Computed values

Sr$_{3}$Pd$_{2}$Sn$_{3}$ [C2/m] by PET-MAD-S 1.6 (machine-learned potential) -> arithmetic mean of the Voigt and Reuss shear moduli 19.66 GPa, Young's modulus (Voigt–Reuss–Hill average) 50.85 GPa, Poisson's ratio (Voigt–Reuss–Hill average) 0.294, longitudinal sound velocity v$_{l}$ (polycrystalline) 3.317 km s⁻¹, polycrystalline shear wave velocity 1.793 km s⁻¹, Debye temperature from elastic wave velocities 195.7 K
NbRuPt2 [P4/mmm] by MACE-MPA-0 (machine-learned potential) -> arithmetic mean of the Voigt and Reuss shear moduli 141.9 GPa, Young's modulus (Voigt–Reuss–Hill average) 367.5 GPa, C$_{11}$ 458.5 GPa, C$_{12}$ 235.7 GPa, C$_{13}$ 213.8 GPa, C$_{33}$ 442.8 GPa
Mg$_{2}$CdHg$_{2}$Te$_{5}$ [C222] by PET-MAD-S 1.6 (machine-learned potential) -> arithmetic mean of the Voigt and Reuss shear moduli 10.68 GPa, Young's modulus (Voigt–Reuss–Hill average) 29.28 GPa, highest Γ-point phonon frequency of the simulation cell 274.5 cm-1, mixing enthalpy with respect to I$\bar{4}$m2 Mg$_{2}$Cd$_{3}$Te$_{5}$ and I$\bar{4}$m2 Mg$_{2}$Hg$_{3}$Te$_{5}$ 0.698 meV atom⁻¹, Poisson's ratio (Voigt–Reuss–Hill average) 0.370, longitudinal sound velocity v$_{l}$ (polycrystalline) 3.005 km s⁻¹
Co$_{3}$TlInO$_{8}$ [Cm] by PET-OMat-S (machine-learned potential) -> arithmetic mean of the Voigt and Reuss shear moduli 57.44 GPa, Young's modulus (Voigt–Reuss–Hill average) 152.8 GPa, highest Γ-point phonon frequency of the simulation cell 618.2 cm-1, mixing enthalpy with respect to C2/m Co$_{3}$In$_{2}$O$_{8}$ and C2/m Co$_{3}$Tl$_{2}$O$_{8}$ 4.649 meV atom⁻¹, Poisson's ratio (Voigt–Reuss–Hill average) 0.330, longitudinal sound velocity v$_{l}$ (polycrystalline) 5.601 km s⁻¹
V$_{4}$GeSiN$_{2}$ [P$\bar{6}$m2] by PET-OMat-S (machine-learned potential) -> arithmetic mean of the Voigt and Reuss shear moduli 97.13 GPa, Young's modulus (Voigt–Reuss–Hill average) 248.7 GPa, C$_{11}$ 287.9 GPa, C$_{12}$ 121.2 GPa, C$_{13}$ 143.8 GPa, C$_{33}$ 310.3 GPa
BeS [P-3m1] by PET-OMat-S+D3(BJ) (machine-learned potential) -> arithmetic mean of the Voigt and Reuss shear moduli 22.77 GPa, Young's modulus (Voigt–Reuss–Hill average) 58.29 GPa, C$_{11}$ 171.9 GPa, C$_{12}$ 52.43 GPa, C$_{13}$ 7.72 GPa, C$_{33}$ 37.50 GPa
Fe$_{5}$CoNi$_{4}$ [P4/m] by MEAM (force field) (remark: doubtful: it relaxed to a cell whose proportions differ from the given one's by over 8%) -> arithmetic mean of the Voigt and Reuss shear moduli 69.31 GPa, Young's modulus (Voigt–Reuss–Hill average) 185.1 GPa, C$_{11}$ 271.5 GPa, C$_{12}$ 154.8 GPa, C$_{13}$ 134.0 GPa, C$_{33}$ 301.1 GPa
HfZr$_{2}$S$_{6}$ [P$\bar{3}$1m] by DFT-LDA -> arithmetic mean of the Voigt and Reuss shear moduli 33.77 GPa, Young's modulus (Voigt–Reuss–Hill average) 81.89 GPa, C$_{11}$ 153.0 GPa, C$_{12}$ 32.05 GPa, C$_{13}$ 12.04 GPa, C$_{33}$ 59.37 GPa
KScTeS [C2/m] by DFT (PBEsol) (remark: doubtful: the cells may differ in a second way, such as a distortion that only some of them made, so their differences needn't come from the stated change) -> arithmetic mean of the Voigt and Reuss shear moduli 16.23 GPa, Young's modulus (Voigt–Reuss–Hill average) 42.08 GPa
SrIn$_{5}$ [Cmmm] by MACE-MPA-0 (machine-learned potential) -> arithmetic mean of the Voigt and Reuss shear moduli 10.70 GPa, Young's modulus (Voigt–Reuss–Hill average) 28.56 GPa, Poisson's ratio (Voigt–Reuss–Hill average) 0.334, longitudinal sound velocity v$_{l}$ (polycrystalline) 2.583 km s⁻¹, polycrystalline shear wave velocity 1.288 km s⁻¹, Debye temperature from elastic wave velocities 141.0 K
LaSmRh4Si4 [Cmmm] by MACE-MPA-0 (machine-learned potential) -> arithmetic mean of the Voigt and Reuss shear moduli 65.22 GPa, Young's modulus (Voigt–Reuss–Hill average) 166.4 GPa, highest Γ-point phonon frequency of the simulation cell 351.9 cm-1, Poisson's ratio (Voigt–Reuss–Hill average) 0.276, longitudinal sound velocity v$_{l}$ (polycrystalline) 5.206 km s⁻¹, polycrystalline shear wave velocity 2.898 km s⁻¹
Mg2ZnNiO4 [Cmmm] by DFT (PBEsol) (remark: not the ground state) -> arithmetic mean of the Voigt and Reuss shear moduli 99.76 GPa, Young's modulus (Voigt–Reuss–Hill average) 252.4 GPa, highest Γ-point phonon frequency of the simulation cell 526.3 cm-1, largest single-site spin moment (m$_{max}$) 1.529 μ_B, mixing enthalpy with respect to Cmmm Mg$_{3}$NiO$_{4}$ and Cmmm Zn$_{3}$NiO$_{4}$ -10.32 meV atom⁻¹, Poisson's ratio (Voigt–Reuss–Hill average) 0.265
Cr$_{2}$CoGe [F$\bar{4}$3m] by MACE-MPA-0 (machine-learned potential) -> arithmetic mean of the Voigt and Reuss shear moduli 65.49 GPa, Young's modulus (Voigt–Reuss–Hill average) 176.0 GPa, C$_{11}$ 236.9 GPa, C$_{12}$ 162.5 GPa, C$_{44}$ 95.65 GPa, Poisson's ratio (Voigt–Reuss–Hill average) 0.343
BaZn$_{2}$Sb$_{2}$ [P$\bar{3}$m1] by PET-OMAD-S (machine-learned potential) -> arithmetic mean of the Voigt and Reuss shear moduli 8.25 GPa, Young's modulus (Voigt–Reuss–Hill average) 23.37 GPa, C$_{11}$ 80.97 GPa, C$_{12}$ 25.13 GPa, C$_{13}$ 32.92 GPa, C$_{33}$ 72.44 GPa
ScMn$_{3}$Ni$_{6}$Cu$_{6}$ [R3] by PET-OMat-S (machine-learned potential) -> arithmetic mean of the Voigt and Reuss shear moduli 36.14 GPa, Young's modulus (Voigt–Reuss–Hill average) 99.26 GPa, highest Γ-point phonon frequency of the simulation cell 317.3 cm-1, mixing enthalpy with respect to R32 Sc$_{2}$Ni$_{3}$Cu$_{3}$ and R32 Mn$_{2}$Ni$_{3}$Cu$_{3}$ -2.165 meV atom⁻¹, Poisson's ratio (Voigt–Reuss–Hill average) 0.373, longitudinal sound velocity v$_{l}$ (polycrystalline) 4.775 km s⁻¹
Ti7Fe6 [R-3m] by EAM (force field) -> arithmetic mean of the Voigt and Reuss shear moduli 60.09 GPa, Young's modulus (Voigt–Reuss–Hill average) 158.8 GPa, C$_{11}$ 242.2 GPa, C$_{12}$ 107.7 GPa, C$_{13}$ 90.04 GPa, C$_{33}$ 276.5 GPa
lutetium pyrogermanate [C2/m] by DFT (PBEsol) -> arithmetic mean of the Voigt and Reuss shear moduli 51.46 GPa, Young's modulus (Voigt–Reuss–Hill average) 137.1 GPa, Poisson's ratio (Voigt–Reuss–Hill average) 0.333, longitudinal sound velocity v$_{l}$ (polycrystalline) 5.508 km s⁻¹, polycrystalline shear wave velocity 2.760 km s⁻¹, Debye temperature from elastic wave velocities 386.4 K
Pb$_{4}$SSe$_{2}$Te [R3m] by DFT (PBEsol) -> arithmetic mean of the Voigt and Reuss shear moduli 29.70 GPa, Young's modulus (Voigt–Reuss–Hill average) 74.99 GPa, C$_{11}$ 90.71 GPa, C$_{12}$ 26.95 GPa, C$_{13}$ 41.00 GPa
Lu$_{3}$ScGe$_{4}$ [Cm] by PET-OMat-S (machine-learned potential) -> arithmetic mean of the Voigt and Reuss shear moduli 52.35 GPa, Young's modulus (Voigt–Reuss–Hill average) 129.8 GPa, highest Γ-point phonon frequency of the simulation cell 221.8 cm-1, mixing enthalpy with respect to Cmcm ScGe and Cmcm LuGe 8.672 meV atom⁻¹, Poisson's ratio (Voigt–Reuss–Hill average) 0.240, longitudinal sound velocity v$_{l}$ (polycrystalline) 4.237 km s⁻¹
MgZnSe2 [Pm] by PET-OMat-S+D3(BJ) (machine-learned potential) -> arithmetic mean of the Voigt and Reuss shear moduli 19.69 GPa, Young's modulus (Voigt–Reuss–Hill average) 52.81 GPa, highest Γ-point phonon frequency of the simulation cell 311.4 cm-1, Poisson's ratio (Voigt–Reuss–Hill average) 0.341, longitudinal sound velocity v$_{l}$ (polycrystalline) 4.393 km s⁻¹, polycrystalline shear wave velocity 2.156 km s⁻¹
RaCd2P2 [P-3m1] by PET-MAD-S 1.6 (machine-learned potential) -> arithmetic mean of the Voigt and Reuss shear moduli 24.36 GPa, Young's modulus (Voigt–Reuss–Hill average) 62.77 GPa, C$_{11}$ 85.19 GPa, C$_{12}$ 30.72 GPa, C$_{13}$ 25.99 GPa, C$_{33}$ 112.0 GPa
FeRh$_{4}$Si$_{2}$ [R$\bar{3}$m] by PET-OMat-S (machine-learned potential) -> arithmetic mean of the Voigt and Reuss shear moduli 79.44 GPa, Young's modulus (Voigt–Reuss–Hill average) 210.0 GPa, C$_{11}$ 302.9 GPa, C$_{12}$ 147.7 GPa, C$_{13}$ 149.5 GPa, C$_{33}$ 270.0 GPa
ZrPt$_{2}$S$_{6}$ [C2/m] by rVV10 -> arithmetic mean of the Voigt and Reuss shear moduli 23.74 GPa, Young's modulus (Voigt–Reuss–Hill average) 59.97 GPa, Poisson's ratio (Voigt–Reuss–Hill average) 0.263
NiPd$_{3}$Ti$_{4}$ [Cm] by EAM (force field) (remark: doubtful) -> arithmetic mean of the Voigt and Reuss shear moduli 35.25 GPa, Young's modulus (Voigt–Reuss–Hill average) 96.99 GPa, highest Γ-point phonon frequency of the simulation cell 287.4 cm-1, Poisson's ratio (Voigt–Reuss–Hill average) 0.376, longitudinal sound velocity v$_{l}$ (polycrystalline) 4.916 km s⁻¹, polycrystalline shear wave velocity 2.194 km s⁻¹